Simulation summary

| Formula | Symmetry | Case | Method | Result |
|---|---|---|---|---|
| Ge3CSi16 | P1, #1 | - | GFN1-xTB (tight binding) | effective mass of electrons 0.43 m0 |
| TaWS4 | - | S-site Cl (next to 1 Ta and 2 W) in a sheet, with 12.5% chlorine | revPBE | density of states within about 0.4 eV of the Fermi energy 0.265 states/eV per atom |
| RuCo3Ni2 | Pmmm, #47 | - | DFT (LDA) | net spin moment 0.85 μB per atom |
| LuPd3 | Pm-3m | (111) surface, 9.3 Å film | DFT (PBEsol) | density of states within about 0.2 eV of the Fermi energy 0.586 states/eV per atom |